LaAuOS (P2_1, No. 4), substitutional N impurity at the O site (N_O) (site 2 of 2), substitution level 1/8 / AM05 (remark: doubtful: it includes the strain energy of another functional's geometry) / substitution energy 4.94 eV
ScTaRuFe (F-43m, No. 216), substitutional W impurity at the Ta site (W_Ta), substitution level 1/8 / DFT (PBEsol) / substitution energy 1.10 eV
ScMn3Ni8 (P3m1, No. 156), substitutional Cu impurity at the Ni site (Cu_Ni) (site 1 of 4), substitution level 1/24 / MACE-MPA-0 (machine-learned potential) / substitution energy 0.26 eV
chalcopyrite ZnGeAs2, substitutional Cl impurity at the As site (Cl_As), substitution level 1/16 / DFT (r2SCAN) / substitution energy 0.79 eV
MnPd14Cu (P4/mmm, No. 123), substitutional Zn impurity at the Pd site (Zn_Pd) (site 4 of 5), substitution level 1/28 / DFT (r2SCAN) / substitution energy -1.12 eV
Ga5AlAs3Sb3 (Cm, No. 8), substitutional Se impurity at the As site (Se_As) (site 3 of 3), substitution level 1/9 / DFT (r2SCAN) / substitution energy 0.51 eV
ferroelectric LiTaO3 (R3c), Ru substituting for Li, 1 in 8 / r²SCAN+D3(BJ) / substitution energy 5.89 eV
Ti2MoCo (Fm-3m, No. 225), substitutional Hf impurity at the Ti site (Hf_Ti), substitution level 1/16 / DFT (r2SCAN) / substitution energy 0.35 eV
black ZnP2, substitutional Cu impurity at the Zn site (Cu_Zn) (site 1 of 2), substitution level 1/8 / PET-OMat-S (machine-learned potential) / substitution energy 0.35 eV
L12 VCo3, substitutional Mo impurity at the vanadium site (Mo_V), substitution level 1/8 / r²SCAN+SOC / substitution energy 0.80 eV
AgCuHgSnS4 (I-4, No. 82), substitutional Bi impurity at the Sn site (Bi_Sn), substitution level 1/4 / DFT (PBEsol) / substitution energy 1.17 eV
InSiTe3 (P-31m, No. 162), substitutional Ca impurity at the In site (Ca_In), substitution level 1/6 / DFT (LDA) (remark: doubtful: it includes the strain energy of another functional's geometry) / substitution energy -1.94 eV